Simulation summary

At the DD-r2SCAN + one-dimensional multiphonon theory with HSE06 coupling level, the nitrogen-hydrogen pair (N_O–H_i) in baddeleyite-type HfO2 (on the O site with 3 Hf neighbours at a mean 2.08 Å, net spin 1 μB at charge +1 and 0 μB at charge 0) (remark: one charge is never the lowest (negative U); the host also self-traps holes; from an extrapolated curve; other routes probably dominate; such values missed their lab check badly, and real capture can be far faster) shows a σ_p(T = 300 K) for direct multiphonon capture of a hole at a defect of charge 0 of 1e-17 cm².

According to HSE06 + one-dimensional multiphonon theory, a chromium substitutional on gallium in wurtzite GaN (net spin 2 μB at charge +1 and 3 μB at charge 0) (remark: such values missed their lab check badly, and real capture can be far faster) has a σ_p(T = 300 K) for direct multiphonon capture of a hole at a defect of charge 0 of 6.4e-20 cm², a σ_p(T = 150 K) for direct multiphonon capture of a hole at a defect of charge 0 of 3.2e-20 cm², a σ_p(T = 450 K) for direct multiphonon capture of a hole at a defect of charge 0 of 2.1e-19 cm², a direct multiphonon hole capture coefficient at room temperature for the defect in charge state 0 of 6.4e-13 cm³/s and an activation energy of the hole capture cross section near 300 K for charge state 0 of 0.06 eV.

At the HSE06 + one-dimensional multiphonon theory level, the iron interstitial in 4H-SiC (P63mc) (net spin 0 μB at charge +2 and 1 μB at charge +1, in a metastable form at charge +1) (remark: a lower electronic state was found; such values missed their lab check badly, and real capture can be far faster) shows a σ_p(T = 300 K) for direct multiphonon capture of a hole at a defect of charge +1 of 4.8e-21 cm², a σ_p(T = 150 K) for direct multiphonon capture of a hole at a defect of charge +1 of 5.4e-22 cm², a σ_p(T = 450 K) for direct multiphonon capture of a hole at a defect of charge +1 of 2e-20 cm², a direct multiphonon hole capture coefficient at room temperature for the defect in charge state +1 of 4.4e-14 cm³/s and an activation energy of the hole capture cross section near 300 K for charge state +1 of 0.09 eV.